Calculated properties

formula & case & theory & remark & excess energy per surface area (mean of both faces, relative to the crystal) [J/m²] & energy relative to the bulk monoclinic (P21/c) phase [meV per cation] \\
\hline
t-HfO₂ (100) slab in vacuum (P42/nmc, 8 cation layers) & indices w.r.t. 3.6×3.6×5.2 Å cell, 2×1 in-plane repeat, clean & one-shot HSE06 on r2SCAN+rVV10 orbitals and geometries & not checked against measurements; the film left that phase as it relaxed, and what it became depends on the search & 1.175 & 492.6 \\